VASP (r2SCAN) gives GaP with 5×10¹³ cm⁻³ Mg at +0.6% strain a binding energy of 44.4 meV, a rms radius of 2.50 nm and a freeze-out temperature of 58.6 K.
VASP (r2SCAN) predicts that Si doped with 4×10¹⁴ cm⁻³ Al under +0.4% strain has a binding energy of 40.0 meV and a rms radius of 2.67 nm.
VASP (PBEsol) predicts that GaAs containing 2.2×10¹³ Ge atoms/cm³ and strained by +0.6% has a binding energy of 20.5 meV, a rms radius of 4.52 nm and a freeze-out temperature of 31.8 K.
VASP (r2SCAN) predicts that InP containing 1×10¹³ Cd atoms/cm³ and strained by +0.5% has a binding energy of 43.3 meV, a rms radius of 2.38 nm and a freeze-out temperature of 50.0 K.